{"compound": "monoclinic BiCuOSe2Sr", "space_group": "P21/m", "method": "r2SCAN meta-GGA", "mean Bader charge (Sr) [e]": 1.59, "mean Bader charge (Bi) [e]": 1.33, "mean Bader charge (Cu) [e]": 0.37, "mean Bader charge (O) [e]": -1.33, "mean Bader charge (Se) [e]": -0.98}